First-principles data

- La2Ir2Si (space group C2/c), 193Ir Mössbauer spectrum: r2SCAN isomer shift against Ir metal (Ir) 1.27 mm/s
- IrSe5Y6 (space group C2/m, #12), recoil-free γ-ray resonance absorption by iridium-193: r2SCAN isomer shift against Ir metal (Ir) 3.34 mm/s
- IrLa4Sb (space group P21/m, #11), recoil-free γ-ray resonance absorption by iridium-193: r2SCAN isomer shift against Ir metal (Ir) 3.00 mm/s
- InIrMg2 (space group I-4m2, #119), recoil-free γ-ray resonance absorption by iridium-193: r2SCAN isomer shift against Ir metal (Ir) -0.33 mm/s
- GaIr2Zr2 (space group Immm, #71), recoil-free γ-ray resonance absorption by iridium-193: r2SCAN isomer shift against Ir metal (Ir) 1.28 mm/s
- BaIrCuGa2 (space group P4/mmm), 193Ir Mössbauer spectrum: r2SCAN isomer shift against Ir metal (Ir) 0.54 mm/s
- TaMnIrAl (space group F-43m), 193Ir Mössbauer spectrum: r2SCAN isomer shift against Ir metal (Ir) 0.97 mm/s, quadrupole splitting (Ir) 0.00 mm/s
- BrIrLa2 (space group R-3m, #166), recoil-free γ-ray resonance absorption by iridium-193: r2SCAN+rVV10 isomer shift against Ir metal (Ir) 3.75 mm/s